Formula, Functional, per-defect segregation energy [eV], Excess free volume [Å]
a Σ3(111) grain boundary in Mo with S in hole 1 and S in hole 3, r2SCAN, -2.20, 1.89